{"compound": "L12 FeNi3", "space_group": "Pm-3m", "system": "(111) surface", "method": "PET-MAD, on structures that it relaxed and DFT didn't", "remark": "on (111), next to Fe", "activation energy for H₂* dissociation (ML potential energies and geometries) [eV]": 0.00, "energy of the H₂ dissociation transition state, optimised and evaluated with a machine-learned interatomic potential [eV]": -0.85}